| Crystal | Space group | System | Functional | Atomic volume [A^3/atom] |
|---|---|---|---|---|
| Cu2AgAsSe4 | Pmn21, No. 31 | - | r²SCAN | 22.8 |
| Sr4SSe3 | R-3m | - | r²SCAN | 30.0 |
| KRbF2 | Fm-3m, No. 225 | - | SOGGA | 17.6 |
| Ti3Mo2Pt | P4/mmm | at 6 GPa | r²SCAN | 15.2 |